Computed values

Calculations on the reaction O-H* + RuCp2 → O-Ru(C5H5)* + CpH (RuCp2 = bis(cyclopentadienyl)ruthenium) on a-SiO2 slab with 4.1 surface OH per nm² (1.45 nm² surface unit cell, gas-phase pressure of 10 Pa) with transition-state theory on rev-vdW-DF2//r²SCAN+rVV10 (remark: not checked against measurements; includes a surface proton's move; one patch of a glass that a learned potential made; the reference surface relaxed to a lower form; the slab has a lower form) yield an Arrhenius-form activation energy for release of the gaseous product from the surface at 250 °C of 0.91 eV and a log10(k_des/s⁻¹) of the gaseous product at 250 °C of 9.2.

With transition-state theory on rev-vdW-DF2//r²SCAN+rVV10, we obtain for the reaction N-H* + MoCl5 → N-MoCl4* + HCl on Si3N4 (amorphous, 4.3 F and 4.3 NH per nm² of surface) (1.16 nm² surface unit cell, gas-phase pressure of 10 Pa) (remark: not checked against measurements; its edge-sharing tetrahedra may be unusually reactive; one patch of a glass that a learned potential made; the slab has a lower form) an Arrhenius-form activation energy for release of the gaseous product from the surface at 250 °C of 0.31 eV and a log10(k_des/s⁻¹) of the gaseous product at 250 °C of 11.8.